DFT results

monoclinic tantalum diantimonide (TaSb2) (space group C2/m, #12) by PBE -> formation enthalpy -0.14 eV/atom
trigonal TlPb2S2F (space group P3m1, #156) by rev-vdW-DF2 -> formation enthalpy -0.98 eV/atom
rhombohedral Mg2Ni3Be (space group R-3m, #166) by r2SCAN -> formation enthalpy -0.22 eV/atom
I-copper tungsten selenide by r²SCAN+rVV10 -> formation enthalpy -0.36 eV/atom
LaThP2 (space group R-3m) by r2SCAN -> formation enthalpy -1.81 eV/atom
monoclinic bromine mononitrate (NO3Br) (space group P21, #4) by r²SCAN+rVV10 -> formation enthalpy -0.08 eV/atom
tetragonal TlAgBe2Te4 (space group I-4, #82) by r2SCAN -> formation enthalpy -0.29 eV/atom
tetragonal zirconium silicon telluride (ZrSiTe) (space group P4/nmm, #129) by r2SCAN -> formation enthalpy -0.90 eV/atom